ordered Mg0.5Cd0.5WO4 [#3], [001] axis strained by +3.6%, remaining dimensions unchanged | DFT (PBEsol) | m_e* 2.49 m0